PET-OMAD-S (machine-learned potential) gives orthorhombic BeCu₂S₄Si [Aem2] a formation energy of -0.66 eV per atom.
r2SCAN+rVV10 predicts that Al2Hf2O7 [C2/m] has a formation energy of -3.35 eV per atom.
PET-MAD-S 1.6 (machine-learned potential) predicts that hexagonal AsHInNa [P6₃mc] has a formation energy of -0.37 eV per atom.
PET-OMat-S+D3(BJ) (machine-learned potential) predicts that triclinic Ga₂MgSSe₃ [P1] has a formation energy of -0.82 eV per atom.
r2SCAN meta-GGA predicts that orthorhombic B₄Ir₂Ti [Immm] has a formation energy of -0.53 eV per atom.
PET-OMat-S (machine-learned potential) gives cubic CaCuH₆Ti [F4̄3m] a formation energy of -0.06 eV per atom.
MACE-MPA-0 (machine-learned potential) gives tetragonal GeHfNi [P4/nmm] a formation energy of -0.69 eV per atom.
mBEEF predicts that Y4GaInN6 [C2/m] (remark: doubtful: it includes the strain energy of another functional's geometry) has a formation energy of -1.18 eV per atom.
OFR2 predicts that tetragonal Fe₃Pd₄Si [I4/mmm] (remark: not the ground state; doubtful: it includes the strain energy of another functional's geometry) has a formation energy of -0.10 eV per atom.
PET-MAD-S 1.6 (machine-learned potential) gives rhombohedral AsGa₅N₄ [R3m] a formation energy of -0.42 eV per atom.
MACE-MPA-0 (machine-learned potential) predicts that rhombohedral As₄Ga₃In₄Sb₃ [R3m] has a formation energy of -0.21 eV per atom.
rMS-RPBEl gives hexagonal Mo₃Pt₂ [P6₃/mmc] (remark: doubtful: it includes the strain energy of another functional's geometry) a formation energy of 0.54 eV per atom.